α-cristobalite SiO2(101) with 2.4 OSiMe3 and 2.4 OH per nm², band of the symmetric C-H stretch of CH3 bonded to Si (the higher in wavenumber of 2 such; 2 modes per cell) at the reacting site after the step O-H* + HfCl4 → O-HfCl3* + HCl, 1.6 nm² cell; GGA-PBEsol (remark: not checked against measurements; one of several forms of this termination; the product may have lower forms; rough, from few k-points); infrared intensity (per cell, summed over both in-plane directions) 5.5 km/mol